First-principles data

otherwise H-covered 4H-SiC(0001), reaction NH2* → NH2(g) (desorption of a radical) at a surface Si atom, a neighbouring Si bears H, 0.98 nm² cell
functional: ωB97M-V//r²SCAN+rVV10
remark: not checked against measurements
energy of desorption: 4.99 eV

otherwise clean InP(110), reaction CH3* → CH3(g) (desorption of a radical) at a surface In atom, a neighbouring P bears nothing, 1.47 nm² cell
functional: rev-vdW-DF2//r²SCAN+rVV10
remark: not checked against measurements
energy of desorption: 1.10 eV

H-covered (0001) surface of GaN, reaction H* → H(g) (desorption of a radical) at a surface Ga atom, H on three top atoms in four, 1.05 nm² cell
functional: r²SCAN+rVV10
remark: not checked against measurements
energy of desorption: 3.57 eV

otherwise H-covered diamond(001)-2×1, reaction CH3* → CH3(g) (desorption of a radical) at a surface C atom, a neighbouring C bears H, 1.01 nm² cell
functional: RPBE//r²SCAN+rVV10
remark: not checked against measurements
energy of desorption: 3.31 eV